Calculations on solid Pb(C14H23)2 (C14H23 has SMILES CC(C)c1cc(C(C)C)c(C(C)C)[cH-]1) (molecular crystal, space group P-1, Z = 1 in the primitive cell) with rev-vdW-DF2 (remark: this method missed its lab check on differences between like compounds; this functional's sublimation energies depend on the pseudopotentials) yield a static-lattice sublimation energy of 157.0 kJ mol⁻¹, a subl. enthalpy (298 K) of 153.6 kJ mol⁻¹, a ΔE (crystal → unrelaxed gas-phase molecules) of 163.4 kJ mol⁻¹ and an energy change upon gas-phase geometry optimization of a molecule extracted from the crystal of -6.5 kJ mol⁻¹.